the (100) tetragonal BaAgGa3 surface (space group No. 107) (9.0-Å-thick slab) was studied in BEEF-vdW (remark: doubtful: it includes the strain energy of another functional's geometry), where its surface energy σ equals 0.64 J/m2.

orthorhombic Sc5Ge2Te2 (space group No. 64) was studied in r²SCAN, where its length of lattice vector a equals 14.31 Å, its b lattice parameter equals 7.413 Å and its lattice parameter c equals 7.429 Å.